We ran HSE06 on a V_O complex with 2 N replacing 2 neighboring O, near the a-HfO₂/a-In₂O₃ interface (a-HfO₂ side of interface 1, d = 0.0 Å) (remark: one site in one model; involves a charge at which two N have bonded as N2 or its anion; the defect moves or rebonds away from this site; its depth differs with its charge) and found that its integrated spin density in charge state +6 is 0.00 μ_B.